Computed values

[HSE06 hybrid DFT] Si vacancy near the interface of nitrided SiO2 on Si(110), depth 8.4 Å in Si (interface 1), site coordinated by 4 Si (remark: one site in one model; this method missed its lab check; includes rebonding): vertical trap level ET − EV(Si) for charge -1 → -2 = 1.27 eV, E_relax after vertical transition (-1 → -2) = 0.44 eV, vertical trap level ET − EV(Si) for charge -2 → -1 = 0.72 eV, E_relax after vertical transition (-2 → -1) = 0.11 eV, ΔQ between the relaxed geometries of charge states -1 and -2 = 6.7 amu^½ Å
[HSE06 hybrid DFT] near-interfacial V_Si center in a Si3N4-on-Si(001) stack, depth 9.3 Å in Si (interface 1), site coordinated by 4 Si (remark: one site in one model; a nearby site is lower; a lower state of another sort isn't counted; the defect moves or rebonds away from this site; this method missed its lab check; includes rebonding): vertical trap level ET − EV(Si) for charge 0 → -1 = 0.96 eV, E_relax after vertical transition (0 → -1) = 0.38 eV, vertical trap level ET − EV(Si) for charge -1 → 0 = 0.42 eV, E_relax after vertical transition (-1 → 0) = 0.16 eV, ΔQ between the relaxed geometries of charge states 0 and -1 = 9.6 amu^½ Å
[HSE06 hybrid DFT] O vacancy near the interface of HfO2/SiO2 on the (110) surface of Si, 1.9 Å deep in a-SiO2 from interface 1 with the top (110) surface of Si, 2-fold Si-coordinated site (remark: one site in one model; one charge is only metastable; a nearby site is lower; a lower state of another sort isn't counted; this method missed its lab check; includes rebonding): vertical trap level ET − EV(Si) for charge +1 → 0 = 1.46 eV, E_relax after vertical transition (+1 → 0) = 2.30 eV, ΔQ between the relaxed geometries of charge states +1 and 0 = 16.8 amu^½ Å
[HSE06 hybrid DFT] a Si vacancy near the interface of Si2N2O on Si(001), 3.5 Å into the Si from interface 2, at a site bonded to 4 Si (remark: one site in one model; a nearby site is lower; a lower state of another sort isn't counted; includes a wider rearrangement of the stack; the carrier is trapped on other atoms nearby; not converged with the cell's size; this method missed its lab check): vertical trap level ET − EV(Si) for charge 0 → -1 = 1.37 eV, E_relax after vertical transition (0 → -1) = 0.53 eV, vertical trap level ET − EV(Si) for charge -1 → 0 = 0.50 eV, E_relax after vertical transition (-1 → 0) = 0.34 eV, ΔQ between the relaxed geometries of charge states 0 and -1 = 2.4 amu^½ Å